DFT results

1. interstitial F in amorphous Ga-Zn oxide (Ga:Zn = 1:1): HSE06 (relaxed in HSE06) (remark: a learned potential made the glass; not checked against measurements; a lower hop is often missed; one hop doesn't show how mobile it is) standard deviation across sites of the lowest single-hop activation energy of F, charge -1 0.47 eV
2. GaN, B_Ga–Be_i pair, charge +1, spin 1/2, about Cs symmetry, nucleus: Ga with 4 N at 1.93 to 2.04 Å, 3.25 Å from the atom with the most spin, mean of 2 alike: HSE06 (remark: this charge is never the stable one; the isotropic part lacks core polarization) ⁶⁹Ga A-tensor eigenvalue of least magnitude 33.3 MHz, intermediate-magnitude principal value of the ⁶⁹Ga hyperfine tensor 33.7 MHz, ⁶⁹Ga principal hyperfine coupling constant (largest in magnitude) 39.1 MHz
3. rock-salt-structured CaO with Ca-site Sr substitution (1 in 16 f.u.), zero stress, Im-3m, pseudocubic axes a ≤ b ≤ c: PBEsol on r²SCAN+rVV10 geometries (remark: not checked against measurements) a-axis Born effective charge averaged over the O atoms -2.36 e, average Born effective charge of O along the b axis -2.36 e, mean oxygen Born dynamical charge along c -2.36 e
4. amorphous In-Ga-Zn oxide (In:Ga:Zn = 1:1:2), O atom (bonded to 1 In, 1 Ga and 1 Zn; 3.04 Å from the defect) at interstitial H (charge -1; as a hydroxyl; nearest metals Ga at 2.3 Å, Ga at 2.4 Å, In at 2.8 Å, In at 2.8 Å and Zn at 2.9 Å): HSE06 on r²SCAN geometries (remark: such values missed their lab check; a learned potential made the glass; it may ionize in a larger cell; metals trap two of the electrons, and in HSE06 such forms are almost never as stable as charge +1; includes a lasting rearrangement of the glass) ¹⁷O QCC (C_Q) 5.94 MHz
5. gas-phase reaction Pt(C5H7O2)2 + NH2 → Pt(CH3C(O)CHC(CH2)O)(C5H7O2) + NH3, acac: acetylacetonate: PBE0-D3(BJ)//ωB97X-D3(BJ) (remark: the same calculation in ωB97M-V missed its lab check on transition metals' reaction enthalpies) enthalpy change from reactants to products at 298 K -56.6 kJ mol⁻¹
6. an O vacancy in amorphous Ga-Zn oxide (Ga:Zn = 1:5), 150-atom sample no. 6: HSE06 + transition-state theory with r²SCAN prefactors (remark: a learned potential made the glass; not checked against measurements; corrected for the glass's own relaxation) common logarithm of the defect's diffusion coefficient in cm² s⁻¹, charge state +2, 100 °C -21.8, common logarithm of the defect's diffusion coefficient in cm² s⁻¹, charge state +2, 200 °C -17.0, common logarithm of the defect's diffusion coefficient in cm² s⁻¹, charge state +2, 300 °C -13.9, common logarithm of the defect's diffusion coefficient in cm² s⁻¹, charge state +2, 400 °C -11.7
7. the gas-phase ion-pair formation e⁻ + Ti(NMe2)3(O2CH) → Ti(NMe2)3⁺ + O2CH⁻ + e⁻: ωB97M-V//ωB97X-D3(BJ) (remark: not checked against measurements) thermochemical onset at 0 K 7.19 eV
8. baddeleyite-type HfO2, Sn_Hf–Sn_Hf pair, charge -1, spin 1/2, about C1 symmetry, nucleus: O with 3 Hf at 2.12 to 2.20 Å and 1 Sn at 2.36 Å, 2.36 Å from the atom with the most spin: r²SCAN on HSE06 geometries (remark: this charge is never the stable one; the sign means little, as η is near 1) oxygen-17 quadrupole coupling constant (QCC) -0.83 MHz